DFT results

compound, symmetry, theory, result
La2PdSi3, P6/mmm, r²SCAN, ε_2 at 3 eV excluding the intraband (Drude) term 14; ε_2 at 5 eV excluding the intraband (Drude) term 9.4
Ga2IrRuCa, P4/nmm, r²SCAN, ε_2 at 3 eV excluding the intraband (Drude) term 11; ε_2 at 5 eV excluding the intraband (Drude) term 5.1
Ca2MgPd4Ge3, P-4m2, r²SCAN, ε_2 at 0.5 eV excluding the intraband (Drude) term 77; ε_2 at 0.75 eV excluding the intraband (Drude) term 47; ε_2 at 1 eV excluding the intraband (Drude) term 29; ε_2 at 1.25 eV excluding the intraband (Drude) term 21; ε_2 at 1.5 eV excluding the intraband (Drude) term 19; ε_2 at 2 eV excluding the intraband (Drude) term 9.8
Ca2LiGe3, Pnnm, r²SCAN, ε_2 at 0.5 eV excluding the intraband (Drude) term 5.8; ε_2 at 0.75 eV excluding the intraband (Drude) term 3.5; ε_2 at 1 eV excluding the intraband (Drude) term 2.8; ε_2 at 1.25 eV excluding the intraband (Drude) term 4.8; ε_2 at 1.5 eV excluding the intraband (Drude) term 8.8; ε_2 at 2 eV excluding the intraband (Drude) term 14
Pd2PtB, Pmmn, r²SCAN, ε_2 at 3 eV excluding the intraband (Drude) term 11; ε_2 at 5 eV excluding the intraband (Drude) term 6.6
Sn2LaSr, P4/mmm, r²SCAN, ε_2 at 3 eV excluding the intraband (Drude) term 13; ε_2 at 5 eV excluding the intraband (Drude) term 6.5
Al5CrSc, P4/mmm, r²SCAN, ε_2 at 0.5 eV excluding the intraband (Drude) term 11; ε_2 at 0.75 eV excluding the intraband (Drude) term 20; ε_2 at 1 eV excluding the intraband (Drude) term 30; ε_2 at 1.25 eV excluding the intraband (Drude) term 42; ε_2 at 1.5 eV excluding the intraband (Drude) term 52; ε_2 at 2 eV excluding the intraband (Drude) term 25
ZnRh2Ba2, Immm, r²SCAN, ε_2 at 3 eV excluding the intraband (Drude) term 16; ε_2 at 5 eV excluding the intraband (Drude) term 4.5
SnNbZrC, P-3m1, r²SCAN, ε_2 at 3 eV excluding the intraband (Drude) term 15; ε_2 at 5 eV excluding the intraband (Drude) term 12
Al3PtY, P21/m, r²SCAN, ε_2 at 0.5 eV excluding the intraband (Drude) term 42; ε_2 at 0.75 eV excluding the intraband (Drude) term 34; ε_2 at 1 eV excluding the intraband (Drude) term 32; ε_2 at 1.25 eV excluding the intraband (Drude) term 26; ε_2 at 1.5 eV excluding the intraband (Drude) term 23; ε_2 at 2 eV excluding the intraband (Drude) term 21
Ca2Ir2InSn3, Cm, r²SCAN, ε_2 at 0.5 eV excluding the intraband (Drude) term 34; ε_2 at 0.75 eV excluding the intraband (Drude) term 35; ε_2 at 1 eV excluding the intraband (Drude) term 20; ε_2 at 1.25 eV excluding the intraband (Drude) term 15; ε_2 at 1.5 eV excluding the intraband (Drude) term 19; ε_2 at 2 eV excluding the intraband (Drude) term 13
Be2YbH6, P-1, r²SCAN, ε_2 at 0.5 eV excluding the intraband (Drude) term 4.5; ε_2 at 0.75 eV excluding the intraband (Drude) term 5.1; ε_2 at 1 eV excluding the intraband (Drude) term 3.7; ε_2 at 1.25 eV excluding the intraband (Drude) term 2.3; ε_2 at 1.5 eV excluding the intraband (Drude) term 1.8; ε_2 at 2 eV excluding the intraband (Drude) term 1.7
Ga2Pd2YBa, P-3m1, r²SCAN, ε_2 at 0.5 eV excluding the intraband (Drude) term 70; ε_2 at 0.75 eV excluding the intraband (Drude) term 38; ε_2 at 1 eV excluding the intraband (Drude) term 24; ε_2 at 1.25 eV excluding the intraband (Drude) term 15; ε_2 at 1.5 eV excluding the intraband (Drude) term 15; ε_2 at 2 eV excluding the intraband (Drude) term 8.9
RhNi3Ca2Si4, P-4m2, r²SCAN, ε_2 at 3 eV excluding the intraband (Drude) term 9.8; ε_2 at 5 eV excluding the intraband (Drude) term 6.7
PtV2S6, C2/m, r²SCAN+rVV10, ε_2 at 3 eV excluding the intraband (Drude) term 12; ε_2 at 5 eV excluding the intraband (Drude) term 7.8
Tc4U2La3, C2/m, r²SCAN, ε_2 at 3 eV excluding the intraband (Drude) term 20; ε_2 at 5 eV excluding the intraband (Drude) term 11